Calculated properties

tetragonal Na₂HgSiSe₄ (I4̄2m) / r²SCAN / computed minimum direct energy gap 1.474 eV